RPBE + harmonic transition-state theory on rescaled r2SCAN geometries and vibrations run on MoN (Pnma), P migration by the interstitial mechanism, at rest P takes a site of N and pushes that atom out, in the fastest direction, along [001], under 1 bar each of PH3 and H2, as if the solution stayed dilute and no compound formed (remark: not checked against measurements; the defect's cell may have distorted, which slightly raises its energy; the small cell strains the interstitial, raising its energy; the small cell strains the saddle, raising its energy; one saddle of the network is mostly a move of host atoms, with an assumed prefactor; a lower path may have been missed; reaching this path from the most stable site may cost more) finished: log10 permeability in atoms/(m·s) at 100 °C = -79.0, log10 permeability in atoms/(m·s) at 400 °C = -33.6, log10 permeability in atoms/(m·s) at 800 °C = -12.5
HSE06 run on ferroelectric orthorhombic HfO₂, nearest-neighbor Mg_Hf–Hᵢ pair, charge 0, spin 1/2, about C1 symmetry, nucleus: Hf with 7 O at 2.02 to 2.24 Å, 2.24 Å from the atom with the most spin (remark: this charge is never the stable one; the electron may be partly the host's own; the isotropic part lacks core polarization) finished: ¹⁷⁷Hf isotropic hyperfine parameter a_iso = -16.1 MHz, ¹⁷⁷Hf anisotropic hyperfine parameter b (A∥ = a + 2b) = 0.34 MHz
HSE06 run on HfSiO₄ (I4₁/amd), nearest-neighbor Y_Hf–Va_O pair, ground-state configuration in each charge state (remark: the pair may not be bound; the supercell may bias an open shell's anisotropy; not checked against measurements) finished: ε(-1/-2) − E_VBM at ΔV/V = -1.5% (hydrostatic) = 6.988 eV, ε(-1/-2) − E_VBM at ΔV/V = +1.5% (hydrostatic) = 6.888 eV, defect level E(-1/-2) − E_v, (001) biaxial strain of -2% = 6.902 eV, defect level E(-1/-2) − E_v, (001) biaxial strain of +2% = 6.953 eV, (-1/-2) charge transition level above the VBM at -1% strain under uniaxial stress along [100], most favorable defect orientation = 6.909 eV, (-1/-2) charge transition level above the VBM at +1% strain under uniaxial stress along [100], most favorable defect orientation = 6.924 eV
PBEsol on rescaled r2SCAN geometries run on OsAl (Pm3̄m), free-standing [100] nanowire (d = 0.96 nm), periodic Al₈Os₈ cell of 16 atoms, current parallel to the wire, at 300 K (remark: not checked against measurements; partly reconstructed from the ideal cut) finished: ballistic Landauer conductance at μ − E_F = -0.2 eV = 6.04 G₀, ballistic Landauer conductance at μ − E_F = -0.1 eV = 8.55 G₀, ballistic Landauer conductance at μ − E_F = +0.1 eV = 10.4 G₀, ballistic Landauer conductance at μ − E_F = +0.2 eV = 7.63 G₀
r2SCAN+rVV10 on rev-vdW-DF2 geometries run on bare (111)-oriented aluminum surface, ordered monolayer of the carboxylic acid C12H24O2 (R-COOH → RCOO* + ½ H2, R = undecyl), coverage 3.63 molecules nm⁻², 1 per surface cell (remark: not checked against measurements; a thicker slab binds a little more weakly) finished: energy change per molecule on reaction of the gas with the uncoated surface (negative if energy is released) = -2.59 eV
r2SCAN+rVV10 run on Mo(110) with no preadsorbed species, loss peak (mostly the umbrella of CH3 bonded to C; the lower in wavenumber of 2 such) in the infrared difference spectrum (after less before, reacting groups only, field normal to the surface, 20 cm-1 line width) of the step Et* → CH2=CH2* + H* (earlier: Et is adsorbed alone), cell area 1.1 nm² (remark: such values missed their lab check in r2SCAN+rVV10; the product may have lower forms) finished: harmonic vibrational frequency = 1418 cm-1
r²SCAN run on MgO (Fm-3m), B on Mg's site next to Ga on Mg's site, charge +2 (remark: such values missed their lab check) finished: mean initial-state O 1s binding energy shift of 2 atoms at 1.6 Å from the defect centre, relative to the pristine crystal = 0.70 eV, O 1s E_B(defective) − E_B(pristine) in the initial-state picture for an atom 1.9 Å from the defect centre = 2.51 eV, O 1s E_B(defective) − E_B(pristine) in the initial-state picture for an atom 2.6 Å from the defect centre = 1.25 eV, O 1s binding energy shift from the defect-free crystal in the initial-state approximation, for one atom 2.7 Å from the defect centre (lower value of 2 site types at this distance) = -0.14 eV, oxygen 1s initial-state chemical shift in binding energy, referenced to the perfect lattice and averaged over the 2 atoms in the higher-valued of 2 distinct sets lying 2.7 Å from the centre of the defect = 2.49 eV, O 1s E_B(defective) − E_B(pristine) in the initial-state picture for an atom 3.0 Å from the defect centre = 1.11 eV
r²SCAN run on amorphous InZnO_x (In/Zn = 5/1), In atom (neighbours O at 2.03, 2.18, 2.22, 2.24, 2.24 and 2.32 Å; nearest metal In at 3.19 Å; 2.56 Å from the defect) at interstitial H (charge +1; as a hydroxyl; nearest metals Zn at 2.5 Å, In at 2.6 Å, In at 2.7 Å, In at 2.9 Å and In at 3.1 Å) (remark: not checked against measurements; a learned potential made the glass; without the cell's charged background, about 0.2 eV higher per unit of positive charge; with the core hole its sign may differ) finished: ΔE_B(In 1s, initial state) with respect to the pristine-film In average = -0.13 eV, change in the atom's initial-state In 1s binding energy on introducing the defect = -0.31 eV
TASK run on interstitial C near the interface of SiO2 on the polar faces of 4H-SiC (model 3), 4.9 Å into the amorphous SiO2 from interface 1, the Si face, (0001), of 4H-SiC against SiO2, bonded to 1 O + 1 Si at charge +2, bonded to 1 O + 2 Si at charge -1 (remark: one site in one model; shallow levels aren't counted; includes a wider rearrangement of the stack; the defect moves or rebonds away from this site; its depth differs with its charge) finished: favored charge state with the Fermi energy at the 4H-SiC VBM = 2 e, defect charge state with the Fermi level at the conduction band edge of 4H-SiC = -1 e
r2SCAN+rVV10 on rev-vdW-DF2 geometries run on pristine (100) face of TiC, ordered monolayer of the phosphonic acid C12H27O3P (R-PO(OH)2 → RPO3H* + ½ H2, R = dodecyl), coverage 3.06 molecules nm⁻², 2 per surface cell (remark: this kind of calculation missed its lab check; such changes were mostly too negative) finished: Φ_coated − Φ_uncoated = -0.20 eV
GGA-PBEsol run on lone Sb ad-atom on Hf(0001) finished: d_min(adatom–Hf) at the saddle point of the lowest-energy hopping path = 2.81 Å, height above the topmost atom of the clean surface at the saddle point of the lowest-barrier hop = 2.14 Å, magnitude of the adatom's Hirshfeld magnetic moment (spin only) at the easiest hop's transition state = 0.00 μ_B
r2SCAN ΔSCF on r2SCAN+rVV10 geometries run on clean a-Al₂O₃ slab, Si atom (bonded to 3 C and Cl) of intact adsorbed SiMe3Cl, surface coverage 0.90 nm⁻² (remark: its lab check passed, but had no case like this; one small patch, and a learned potential made the glass; at best metastable, as a reacted form is lower) finished: E_B(Si 2p3/2) (adsorbate-free surface E_vac = 0, calibrated to one experimental line) = 107.48 eV
HSE06//r2SCAN+rVV10 run on α-quartz SiO2(10-10) with 7.6 vicinal silanols per nm², after adsorbing 6.1 HF per nm², 1.31 nm² cell finished: E_vac(modified) − E_vac(unmodified), each relative to the potential deep in the slab = 0.23 eV
r2SCAN with HSE06 band edges run on MgZnO₂ (Pmc2₁), Si_O defect, ordered alloy, 2a site coordinated by 2 Mg and 2 Zn at an average distance of 1.98 Å (remark: an unsure finite-size correction; a charge may not be stable) finished: zero-phonon line for hole capture in charge state +3 = 2.51 eV, relaxation energy for hole capture in charge state +3 = 1.09 eV, average phonon energy for hole capture in charge state +3 = 49 meV, lower bound on the electron–phonon coupling strength (Huang–Rhys S) for hole capture at defect charge +3 = 22.4, classical energy barrier for hole capture by multiphonon emission at charge +3 = 0.47 eV, free-to-bound emission linewidth at 300 K (hole capture in charge state +3) = 0.63 eV
RPBE on rescaled PBEsol geometries run on Rh (Fm-3m), adsorbed atomic Cl on the (111) surface, unreconstructed, with the B step (close-packed, with a triangular microfacet), on the vicinal (332) surface with terraces 12.3 Å wide, one Cl per 8.0 Å of step, with Cl at the step, in an fcc hollow, bonded to 2 Rh of the step's edge and 1 Rh of the terrace (remark: not checked against measurements) finished: ΔE vs. lowest-energy terrace site = -0.20 eV
r2SCAN+rVV10 run on single-layer SnS₂ stacked on polar single-layer CuGaP₂Se₆, √3×√3 on 1×1 cells, rotated by 30°, the polar layer strained to fit (remark: not checked against measurements) finished: isotropic in-plane strain imposed on the CuGaP₂Se₆ layer = 0.22 %, magnitude of the dipole-induced potential step across an isolated CuGaP₂Se₆ layer on this lattice = 0.359 V, isotropic in-plane strain imposed on the SnS₂ layer = 0.00 %
rev-vdW-DF2//r2SCAN+rVV10 run on LiF(100), ligand transfer F* + Si(CH3)4 → CH3* + SiF(CH3)3, which hands CH3 to a top Li atom (originally bonded to 5 F), 1.18 nm² cell (remark: not checked against measurements) finished: initial-state adsorption energy E_ads (negative values indicate binding) = -0.25 eV, reaction energy from the separated reactants to the separated products = 1.99 eV, ΔE from separated reactants to adsorbed products, prior to desorption = 2.65 eV
ωB97M-V//ωB97X-D3(BJ) run on gas-phase dissociative ionization e⁻ + VH(vinyl)3 → V(vinyl)3⁺ (rearranged) + H + 2 e⁻ (remark: not checked against measurements) finished: thermodynamic threshold energy at 0 K = 8.48 eV
LDA + Kubo-Greenwood on PBEsol geometries run on Ir₃₅Ta₆₅ in amorphous form, liquid-quenched, without atomic vibrations (remark: the same calculation in r2SCAN missed its lab check on glasses; not fully relaxed; a learned potential made the glass) finished: residual electrical resistivity = 145 micro-ohm cm
r2SCAN molecular dynamics run on structurally rearranged model of a-Si₃N₄ with F and NH species, one impact of a neutral 5 eV O atom, at normal incidence onto a 0 K slab, aimed 0.1 Å from the highest Si, flight line 0.69 Å from F (height 0.6 Å above the top) and 0.10 Å from Si (depth 0.8 Å below the top) (remark: one trajectory, not a mean; a learned potential made the glass) finished: max. O depth relative to the highest host atom (positive below, negative above) = 0.10 Å, shortest distance reached between the projectile and any fluorine atom = 1.50 Å, shortest distance reached between the projectile and any nitrogen atom = 1.24 Å, shortest distance reached between the projectile and any silicon atom = 1.50 Å
r2SCAN ΔSCF on r2SCAN+rVV10 geometries run on bare, unpassivated (100) TiN, C atom (bonded to 3 H and B) of intact adsorbed BMe3, surface coverage 0.86 nm⁻² (remark: not checked against measurements) finished: initial-state part of the C 1s shift (relative to C bonded to 3 H and B in gaseous BMe3, after adding the adsorbate-free surface's work function) = -0.05 eV
r2SCAN+rVV10 run on a shorted capacitor of polar (Pca21) Hf0.5Zr0.5O2 (001) between Ti-ended TiN(111) electrodes, 8 cation planes thick, ordered alloy, rock-salt TiN strained to fit the film, abrupt single-domain model, polarization counted from cubic fluorite, with Sc in place of all the outermost cations and 1/2 O removed for each outermost cation at its top interface, polarized away from the top interface, planes counted from the interface that the polarization points away from (remark: not checked against measurements; the film became distorted at an interface) finished: average cation Bader charge in cation layer 1 = 1.92 e, average cation Bader charge in cation layer 2 = 2.66 e, average cation Bader charge in cation layer 3 = 2.67 e, average cation Bader charge in cation layer 4 = 2.67 e, average cation Bader charge in cation layer 5 = 2.67 e, average cation Bader charge in cation layer 6 = 2.65 e
DD-r2SCAN run on hexagonal BN, N_B defect, M_tot = 0 μ_B at q = 0, M_tot = 1 μ_B at q = -1 (remark: a lower electronic state was found; the same atoms are lower as another defect; such values missed their lab check) finished: lattice relaxation energy in charge state 0, starting from the relaxed structure of charge state -1 = 2.54 eV
optB88-vdW//rev-vdW-DF2 run on O₂* → 2 O* on acac-precovered Ir(111) (3.1 acac/nm²), 1.61 nm² cell, acac: acetylacetonate (remark: the same calculation in rev-vdW-DF2 missed its lab check on clean surfaces' barriers; the layer rearranges into a lower form than its reference; the layer has a lower arrangement that the search missed; counts from the reactant's rearranged layer; the search may have missed a lower arrangement of the layer) finished: E_TS − E(separately adsorbed products) = 2.26 eV
HSE06 on r2SCAN geometries run on amorphous multicomponent oxide with In, Ga and Zn cations in a mole ratio of 1:4:1, In atom (bonded to 6 O; 3.68 Å from the defect) at an O vacancy holding one H (charge +1; as H on metal; the missing O was bonded to 2 Ga and 1 Zn; nearest metals Ga at 1.9 Å, Ga at 1.9 Å, Zn at 2.3 Å, Zn at 3.6 Å and Zn at 3.7 Å) (remark: such values missed their lab check, which had only other elements; a learned potential made the glass) finished: ¹¹⁵In quadrupolar coupling constant C_Q = -99 MHz
r2SCAN-D4//ωB97X-D3(BJ) run on the gas-phase protolysis Co(EtCp)2 + HI → Co(EtCp)I + EtCpH, EtCpH: 1-ethylcyclopentadiene (remark: the same calculation in ωB97M-V missed its lab check on activation energies) finished: transition-state enthalpy at 298 K relative to the separated reactants, doublet path, step 2 of 2 = 14.4 kJ/mol
ωB97M-V//ωB97X-D3(BJ) run on the gas-phase oxidative addition Rh(CH2CHCH2)(CO)2 + SiH4 → RhH(CH2CHCH2)(SiH3)(CO)2 finished: ratio of the Eckart tunneling-corrected to the uncorrected rate constant for the highest TS at 100 °C = 1, ratio of the Eckart tunneling-corrected to the uncorrected rate constant for the highest TS at 200 °C = 1, ratio of the Eckart tunneling-corrected to the uncorrected rate constant for the highest TS at 300 °C = 1, ratio of the Eckart tunneling-corrected to the uncorrected rate constant for the highest TS at 400 °C = 1
r²SCAN run on amorphous In-Zn oxide (In:Zn = 1:3), O atom (bonded to 1 In and 3 Zn; to 1 In and 4 Zn without the defect; 3.80 Å from the defect) at an O vacancy with one H 4.1 Å away (charge -1; as H on metal; the missing O was bonded to 1 In and 3 Zn; the metals nearest to the vacant site are In at 1.4 Å, Zn at 1.8 Å, Zn at 2.1 Å, Zn at 2.7 Å and Zn at 3.3 Å) (remark: not checked against measurements; a learned potential made the glass; it may ionize in a larger cell; metals trap two of the electrons, and in HSE06 such forms are almost never as stable as charge +1; without the cell's charged background, about 0.2 eV higher per unit of positive charge; with the core hole its sign may differ) finished: ΔE_B(O 1s, initial state) with respect to the pristine-film O average = -0.21 eV, change in the atom's initial-state O 1s binding energy on introducing the defect = -0.13 eV
LDA run on Ruddlesden-Popper form of Ba₅Ti₄O₁₃, stress-free, space group Fmm2, the ideal Ruddlesden-Popper cell's axes a ≤ b, single domain at 0 K and fixed strain (remark: the same calculation in r2SCAN+rVV10 missed its lab check; functionals disagree over twofold along one direction; the cell is polar, so this may be a frozen ferroelectric's response) finished: a-axis static dielectric constant = 105, total (electronic + ionic) dielectric constant along b = 105, c-axis static κ = 47.9
r2SCAN + one-dimensional multiphonon theory with HSE06 coupling run on beta-Ga₂O₃ (C2/m), Oᵢ defect, M_tot = 1 μ_B at q = +1, M_tot = 0 μ_B at q = 0 (remark: the host also self-traps holes; from an extrapolated curve; such values missed their lab check badly, and real capture can be far faster) finished: direct MPE hole capture cross section at 300 K (initial charge 0) = 1.5e-16 cm²
rev-vdW-DF2 run on Ni(CH₃NC(CH₃)NCH₂)/NiAl(100) (Al-terminated) (remark: this method missed its lab check) finished: formation energy w.r.t. Ni(s) + CH₄(g) + NH₃(g) + H₂(g) = 1.96 eV
TASK run on substitutional B on the Si sublattice with added H, close to the interface of SiO₂ on Si(001) (model 3), z = 3.5 Å into Si, with z = 0 at interface 1 (remark: one site in one model; the same calculation in HSE06 missed its lab check) finished: defect level (0/-1) above E_V of silicon = 0.74 eV